{"formula": "InSc3YN5", "sg": "Imm2, No. 44", "xc": "DFT (r2SCAN)", "directional harmonic mean hole mass ⟨1/m_h*⟩⁻¹ [m_e]": 0.462}
{"formula": "MoTeSe", "sg": "Cm", "xc": "r2SCAN+SOC", "directional harmonic mean hole mass ⟨1/m_h*⟩⁻¹ [m_e]": 1.192}
{"formula": "AuMgLiSe2", "sg": "Pccm, No. 49", "xc": "DFT (PBEsol)", "directional harmonic mean hole mass ⟨1/m_h*⟩⁻¹ [m_e]": 0.561, "polycrystalline shear modulus in the Voigt-Reuss-Hill approximation [GPa]": 11.59, "polycrystalline Young's modulus (Hill) [GPa]": 30.78, "Poisson's ratio from the Hill-averaged bulk and shear moduli": 0.328, "polycrystalline longitudinal elastic wave velocity v_l [km/s]": 2.764}
{"formula": "AlCd2LiSe4", "sg": "I-42m, No. 121", "xc": "N12", "directional harmonic mean hole mass ⟨1/m_h*⟩⁻¹ [m_e]": 0.393, "polycrystalline shear modulus in the Voigt-Reuss-Hill approximation [GPa]": 17.56, "polycrystalline Young's modulus (Hill) [GPa]": 46.37, "C11 [GPa]": 59.11, "C12 [GPa]": 33.27}
{"formula": "YLiS2", "sg": "P-3m1, No. 164", "xc": "SOGGA", "directional harmonic mean hole mass ⟨1/m_h*⟩⁻¹ [m_e]": 0.520, "polycrystalline shear modulus in the Voigt-Reuss-Hill approximation [GPa]": 30.48, "polycrystalline Young's modulus (Hill) [GPa]": 75.66, "C11 [GPa]": 120.3, "C12 [GPa]": 35.60}
{"formula": "CsKNa2Te2", "sg": "P4mm", "xc": "DFT (PBEsol)", "directional harmonic mean hole mass ⟨1/m_h*⟩⁻¹ [m_e]": 0.912, "polycrystalline shear modulus in the Voigt-Reuss-Hill approximation [GPa]": 7.92, "polycrystalline Young's modulus (Hill) [GPa]": 20.60, "C11 [GPa]": 31.27, "C12 [GPa]": 6.71}
{"formula": "MgGeN2", "sg": "I-42d", "xc": "SG4", "directional harmonic mean hole mass ⟨1/m_h*⟩⁻¹ [m_e]": 0.528, "polycrystalline shear modulus in the Voigt-Reuss-Hill approximation [GPa]": 77.59, "polycrystalline Young's modulus (Hill) [GPa]": 200.1, "C11 [GPa]": 248.7, "C12 [GPa]": 102.7}
{"formula": "SbSO3F", "sg": "P2_1/m, No. 11", "xc": "DFT-LDA", "remark": "doubtful", "directional harmonic mean hole mass ⟨1/m_h*⟩⁻¹ [m_e]": 2.032}